DFT results

* orthorhombic intermetallic ZrPtZnIn (Imm2, no. 44): PBEsol mean atomic volume 18 Å³ per atom